Calculated properties

Rh(211) surface reaction step Al(CH3)3(s) + RhCl(CO)2(s) → Al(CH3)3Cl(s) + Rh(CO)2(s), with (s) denoting an adsorbed surface species by optB88-vdW//rev-vdW-DF2 (remark: this method puts whole depositions too far uphill; a pose with a barely broken bond is lower) -> ΔE_rxn (species adsorbed separately) 0.61 eV
CH3C(C)C(CH3)CO* + O* -> CH2C(C)C(CH3)CO* + OH* on Ru (10-15) by r2SCAN+rVV10//rev-vdW-DF2 (remark: not checked against measurements) -> ΔE_rxn (species adsorbed separately) -0.23 eV
clean TiN(100), reaction MoOF4 → MoOF3* + F* at a full inhibitor layer of butanethiol (bound by BuSH → C4H9S* + ½ H2; 5.6 per nm²), 1.78 nm² cell by rev-vdW-DF2//r2SCAN+rVV10 (remark: not checked against measurements; other bonds change too; the inhibitors move aside, over an unknown barrier; the reference layer relaxed to a lower form) -> ΔE_rxn (separated reactants → adsorbed products) -0.97 eV
Cl-terminated Si(100)-(2×1), one Cl per surface dimer atom, reaction GeH4 → GeH3* + H* (opening one of the surface's Si-Si bonds), 1.18 nm² cell by ωB97M-V//r2SCAN+rVV10 (remark: not checked against measurements) -> ΔE_rxn (separated reactants → adsorbed products) 0.28 eV
reaction AlH3Cl* + Cu* → AlH2Cl* + CuH* on Al-terminated θ-CuAl2(001) by RPBE//rev-vdW-DF2 (remark: this method puts whole depositions too far uphill; the surface itself rearranges) -> ΔE_rxn (species adsorbed separately) -0.18 eV
surface reaction Si2H6* + Br* → SiH3SiH2* + HBr* on the Si-terminated NbSi2(10-12) surface by rev-vdW-DF2 (remark: not checked against measurements) -> ΔE_rxn (species adsorbed separately) 0.75 eV
elementary step Rh(CH2CHCH2)(CO)2* → Rh(CH2CHCH)(CO)2* + H* on the Si-terminated (011) surface of MnP-type RhSi (axes b < a < c) by RPBE//rev-vdW-DF2 (remark: this method puts whole depositions too far uphill) -> ΔE_rxn (species adsorbed separately) -0.04 eV
the reaction Ti(N(CH3)2)2(Cp)* → Ti(N(CH3)2)2* + (Cp)* on Al-terminated Al3Ti(110) by RPBE//rev-vdW-DF2 (remark: this method puts whole depositions too far uphill) -> ΔE_rxn (species adsorbed separately) 0.12 eV
surface step BHOC(CH3)(CHC(CH3)(O))* → BOC(CH3)(CHC(CH3)(O))* + H* on the Mo(321) surface by r2SCAN+rVV10//rev-vdW-DF2 (remark: not checked against measurements) -> ΔE_rxn (species adsorbed separately) -0.24 eV
the reaction WH2(cyclo[CCHCHCHCH])(Cp)* → WH2(Cp)* + cyclo[CCHCHCHCH]* on W(110) by RPBE//rev-vdW-DF2 (remark: this method puts whole depositions too far uphill) -> ΔE_rxn (species adsorbed separately) -0.06 eV
splitting of chemisorbed CH3CH2CH3 into adsorbed CH3CH2CH2 and a hydrogen adatom on Si-terminated NiSi2(111) by RPBE//rev-vdW-DF2 (remark: not checked against measurements) -> ΔE_rxn (species adsorbed separately) -0.21 eV
surface reaction TaNBr2(a) → TaNBr(a) + Br(a) on the N termination of ε-TaN(10-11) by r2SCAN+rVV10//rev-vdW-DF2 (remark: this method puts whole depositions too far uphill) -> ΔE_rxn (species adsorbed separately) -0.12 eV
surface dissociation step SiH2F* + * → SiH2* + F* on Co/Si-terminated CoSi(100) by optB88-vdW//rev-vdW-DF2 (remark: not checked against measurements) -> ΔE_rxn (species adsorbed separately) 0.34 eV
SiOCH, modeled as methylated amorphous SiO2 with 2.8 Si-CH3 and 1.4 OH per nm², reaction O-H* + Si3H8 → O-SiH(SiH3)2* + H2, 1.45 nm² cell by r2SCAN+rVV10 (remark: not checked against measurements; one patch of a glass that a learned potential made; the slab may have a lower form) -> ΔE_rxn (separated reactants → adsorbed products) -1.02 eV, overall energy change of reaction from isolated reactants to isolated products -0.97 eV, desorption energy of the gaseous by-product 0.05 eV
reaction Al(CH3CH(CH2)CH3)2(CH3)* → Al(CH3CH(CH2)CH3)2* + CH3* on Al-terminated Al3Ta(110) by r2SCAN+rVV10//rev-vdW-DF2 (remark: this method puts whole depositions too far uphill; a bond is so stretched that an adsorbate may be little more than its pieces) -> ΔE_rxn (species adsorbed separately) 0.34 eV
amorphous carbon-doped silicon oxide (SiCOH) with a methyl/Si molar ratio of two thirds (represented by Si27C18O45H54), reaction Si-O + H2 → Si-H + H-O of one molecule with one Si-O bond, at one 1.64 Å bond picked for a low transition state, with the attacked Si bonded to 3 O and 1 C, and the leaving O to 2 Si at an angle of 127° to the bond by rev-vdW-DF2 on r2SCAN+rVV10 geometries (remark: the same calculation in r2SCAN+rVV10 missed its lab check on reaction energies; the glass is a bond-switching model) -> ΔE_rxn (vs. free molecule + empty glass, negative = favourable) 1.02 eV